Computed values

The point defect V(N)^{0} (site 2 of 2) in Ti5CN4 (space group R-3m, no. 166) (40-site supercell, all Δμ = 0 relative to the elemental phases) was studied in GGA-PBE (remark: doubtful: it includes the strain energy of another functional's geometry), where its defect formation energy equals 2.92 eV.

Within r²SCAN, the point defect V(Sn)^{0} in Si3Sn (space group P-4m2, no. 115) (+1.6% biaxial (001) strain, 32-atom supercell, Si-rich conditions) is found to have a defect formation energy of 4.13 eV.

The point defect Ti(V)^{0} (6-fold site) in TiV3O8 (space group Cm, no. 8) (36-site supercell, all Δμ = 0 relative to the elemental phases) was studied in r²SCAN (remark: doubtful: it includes the strain energy of another functional's geometry), where its defect formation energy equals -2.15 eV.

The point defect S(Se)^{0} in Hf2S3Se (space group P3m1, no. 156) (24-site supercell, all Δμ = 0 relative to the elemental phases) was studied in LDA (remark: doubtful: it includes the strain energy of another functional's geometry), where its defect formation energy equals -0.49 eV.

A neutral Al vacancy in LiAl (space group R-3m) (under +2% of biaxial strain in the (111) plane, 32-atom cell, Li-rich) was studied in GGA-PBEsol, where its defect formation energy equals 0.61 eV.

The point defect V(N)^{0} (next to 1 Si) in Sn3Si3N8 (space group P-6, no. 174) (28-site supercell, all Δμ = 0 relative to the elemental phases) was studied in GGA-PBEsol (remark: doubtful: the cell's symmetry or starting geometry may have kept it from a lower structure), where its defect formation energy equals 1.49 eV.

Within PBE+D3(BJ), the point defect Cu(i)^{0} in W4SSe7 (space group P3m1, no. 156) (36-site supercell, all Δμ = 0 relative to the elemental phases) (remark: doubtful) is found to have a defect formation energy of 1.59 eV.

A neutral In-on-Al antisite (4-fold site) in InAlO3 (space group P1) (30-atom cell, from the pure elements) was studied in r²SCAN, where its defect formation energy equals 3.76 eV.

A neutral Sb vacancy in BiSbSeTe2 (space group P-1) (30-atom cell, from the pure elements) was studied in LDA (remark: doubtful: it includes the strain energy of another functional's geometry), where its defect formation energy equals 2.64 eV.

The point defect Sc(Co)^{0} (6-fold site) in Sc4Co7Ge6 (space group Im-3m, no. 229) (34-site supercell, all Δμ = 0 relative to the elemental phases) was studied in r²SCAN, where its defect formation energy equals 1.18 eV.

The point defect Cr(S)^{0} (next to 3 Cr) in MoCrS4 (space group P-6m2, no. 187) (24-site supercell, all Δμ = 0 relative to the elemental phases) was studied in MACE-MPA-0 (machine-learned potential) (remark: doubtful: it includes the strain energy of another functional's geometry), where its defect formation energy equals 2.39 eV.

Within GGA-PBEsol, a neutral V vacancy in TaVC2 (space group P4/mmm) (32-atom cell, from the pure elements) is found to have a defect formation energy of 4.33 eV.